We ran RPBE on a 2-atom Nb cluster on bare C54-TiSi2(001) (lowest form found, including any reaction with the surface) (remark: the same calculation in r2SCAN+rVV10 missed its lab check; may include a change of the surface itself; it reacts with the surface, and a lower structure may well be missing; the thin slab distorts; the surface is metastable, as it has a lower form) and found that its energy gain per atom on clustering of isolated adatoms (positive if clustering is favourable) is -1.65 eV, its excess energy per atom relative to the bulk metal is 0.18 eV and its energy released per atom on forming the adsorbed cluster from free gas-phase atoms (positive if exothermic) is 6.21 eV.

We ran r2SCAN+rVV10 on Zn_3 supported on the 0.5 ML (2×1) phase of O chemisorbed in the threefold hollows of W(110) (lowest-energy structure found, unreacted with the surface) (remark: this method missed its lab check) and found that its energy gain per atom on clustering of isolated adatoms (positive if clustering is favourable) is 0.27 eV, its dissociation energy for loss of one atom as an isolated adatom is 0.43 eV, its excess energy per atom relative to the bulk metal is 0.29 eV and its energy released per atom on forming the adsorbed cluster from free gas-phase atoms (positive if exothermic) is 1.40 eV.